Simulation summary

According to PBE0-D3(BJ), the gas-phase reaction IrCp(CO)(OH2) → IrCp(OH2) + CO has a d(Ir-C) to the leaving ligand in the reactant of 1.809 Å, an overall Wiberg-Mayer bond order between the leaving ligand and the rest of the complex of 1.36, a relaxed force constant of the bond that breaks of 484 N/m, a Bader charge of the leaving ligand in the reactant of -0.33 e and a ΔE$_{elec}$ for dissociation into unrelaxed fragments of 332 kJ mol⁻¹.
At the PBE0-D3(BJ) level, the gas-phase reaction IrCp(C2Me2)(CO) → IrCp(CO) + butyne (C2Me2: 2-butyne, butyne: 2-butyne) shows a d(Ir-C) to the leaving ligand in the reactant of 2.094 Å, an overall Wiberg-Mayer bond order between the leaving ligand and the rest of the complex of 1.09, a Bader charge of the leaving ligand in the reactant of -0.13 e and a ΔE$_{elec}$ for dissociation into unrelaxed fragments of 348 kJ mol⁻¹.